* amorphous InGaZnO4 of low density (4.75 g/cm³), O atom (bonded to 2 In and 1 Ga; 3.63 Å from the defect) at an O vacancy (charge +2; the missing O was bonded to 3 In; nearest metals In at 2.4 Å, In at 2.6 Å, In at 2.9 Å, Zn at 3.1 Å and In at 4.0 Å): LAK on r2SCAN geometries (remark: such values missed their lab check; a learned potential made the glass; the sign means little, as η is near 1) C_Q(¹⁷O) -3.86 MHz